Simulation summary

compound, symmetry, system, theory, result
LiCN, Pmmn, -, HSE06 hybrid DFT, calculated min. direct gap 6.549 eV
Ag₂CO₃, P2₁/m, at p = 7.5 GPa, CAM-B3LYP, calculated min. direct gap 6.102 eV
ordered Mg₀.₅Hg₀.₅O, R-3m, at p = 16 GPa, evGW0@r2SCAN, calculated min. direct gap 3.425 eV
CuBSSe, Cc, -, HSE06 hybrid DFT, calculated min. direct gap 2.372 eV; orientationally averaged effective hole mass (harmonic average) 0.383 m0; VRH shear modulus G 57.62 GPa; modulus of elasticity (Hill average) 146.1 GPa; Hill-averaged Poisson ratio 0.268; longitudinal sound velocity v_l (polycrystalline) 6.049 km/s